Simulation summary

According to AM05, Mn substituting for Si (next to 2 Si and 6 Zr) in ZrSi2 (space group Cmcm) (1 in 36) (remark: doubtful: it includes the strain energy of another functional's geometry) has a substitutional energy of 1.52 eV. At the DFT-HSE06 level, a RbHgF2Br(110) slab (space group P21/m) (film thickness 7.8 Å) shows a calculated band gap Eg of 4.01 eV. According to HSE12s+SOC, the (110) surface of fluorite-type PtSn2 (space group Fm-3m) (9.1 Å film) has a work function Φ of 4.51 eV. At the rVV10 level, a two-dimensional crystal of Sn3GeS4Se4 (space group Pm) (number of layers: 1) shows a cleavage energy of 0.37 J/m^2. At the DFT-r2SCAN level, CaMgCo3O8 (space group Cm) shows a mean nearest-neighbour (NN) distance of calcium for a coordination number of 6 of 2.268 Å and a mean nearest-neighbour (NN) distance of magnesium for a coordination number of 6 of 2.158 Å. According to DFT-r2SCAN, a two-dimensional crystal of PdNb2S6 (space group C2/m) (number of layers: 1) has a N(E) within ~0.2 eV of EF of 0.145 states/eV per atom. Experimentally, GaS (P63/mmc) has an ionisation energy of 6.5 eV. At the MS1 level, a two-dimensional crystal of GaS (gallium monosulfide) (space group C2/m) (2 monolayers) shows an IP of 5.96 eV. At the mTASK level, a FeAlGe(001) slab (space group P4/nmm) (film thickness 16.4 Å) shows a N(E) within ~0.2 eV of EF of 0.463 states/eV per atom.